| formula | space group | system | functional | remark | result |
|---|---|---|---|---|---|
| CaZrIr | P4/nmm | - | PET-OMat-S (machine-learned potential) | - | G_VRH 18.95 GPa; polycrystalline Young's modulus (Hill) 51.91 GPa; C11 100.7 GPa; C12 69.58 GPa; C13 49.02 GPa; C33 76.01 GPa |
| ordered Ge₀.₇₅Si₀.₂₅ | P3̄m1 | - | PET-OMat-S (machine-learned potential) | - | average volume per atom 23 Å3/atom |
| Ta₃Te | Pm3̄n | - | LAK | - | average volume per atom 19 Å3/atom |
| In₂S₂Se | R3̄m | - | rVV10 | without LO-TO splitting | highest optical phonon frequency at Γ 265 1/cm |
| CdZn₂Zr | P4/mmm | - | vdW-DF-cx | - | mean density of states in a window of roughly ±0.2 eV centred on EF 0.456 states/eV per atom; average electron speed at the Fermi level 6.136 10⁵ m/s |
| LaNiP₂Rh | I4̄m2 | - | r2SCAN-L | - | average volume per atom 16 Å3/atom |
| NiPTa | P6̄m2 | on the lattice of HfNiP | DFT (PBEsol) | - | magnetic moment per atom 0.0 μB per atom |
| ordered Sr₀.₅Ca₀.₅AuGa | P3̄m1 | - | WC | - | mean density of states in a window of roughly ±0.2 eV centred on EF 0.559 states/eV per atom |
| CoTa₅ | P2/m | - | HSE06 hybrid DFT | - | mean density of states in a window of roughly ±0.4 eV centred on EF 0.603 states/eV per atom; spin polarization near the Fermi level -1.23 %; max. atomic spin moment ms 1.828 μ_B |
| zinc silicon nitride | R3̄m | - | mBEEF | - | average volume per atom 9 Å3/atom |
| magnesium zirconate | R3c | - | DFT (PBEsol) | - | average volume per atom 11 Å3/atom |
| SrPt3Ga2 | P6/mmm | - | DFT (PBEsol) | without LO-TO splitting | highest optical phonon frequency at Γ 243 1/cm |
| Cl₂F₂V | P2/c | at 4.5 GPa | HSE06+D3(BJ) | - | magnetic moment per atom 0.2 μB per atom |
| FNa₃Te | Pm3̄m | -1.6% biaxial strain in the (001) plane | DFT (PBEsol) | - | strain-induced change in total energy 2.581 meV/atom; average of the two in-plane principal stresses (tension taken as positive) -1.220 GPa |
| MoNV | P3m1 | - | DFT-LDA | - | E_form -0.9 eV/atom |
| CsMgCuSe2 | Cmme | - | rev-vdW-DF2 | doubtful: it includes the strain energy of another functional's geometry | E_form -1.0 eV/atom |